Computed values

| Formula | Symmetry | Theory | Result |
|---|---|---|---|
| orthorhombic AlRu₄Mn₃ | Pmmm, orthorhombic | r²SCAN | average QTAIM charge of Mn 0.71 e; average QTAIM charge of Ru -1.02 e; average QTAIM charge of Al 1.96 e |
| tetragonal Pt₁₅Pd₄Ir | P4/mmm, tetragonal | r²SCAN | Ir magnetic moment 0.30 μ_B |
| rhombohedral Ru₃Y₂Si | R3̄m, rhombohedral | r²SCAN | partial DOS of Y 4d states at EF per eV and Y atom 0.35; partial DOS of Ru 4d states at EF per eV and Ru atom 1.15; partial DOS of Si 3p states at EF per eV and Si atom 0.24 |
| orthorhombic SnSr₂Se₅ | P2₁2₁2, orthorhombic | r2SCAN+rVV10 shifted to the HSE06 gap | theoretical onset energy in excess of the band gap Eg 0.22 eV; direct absorption onset at α = 10 μm⁻¹ 2.29 eV; direct-transition absorption coefficient α(589 nm) 4.3 per μm; limiting efficiency of a 0.5-micrometre-thick solar cell based on the direct absorption spectrum 20.6 % |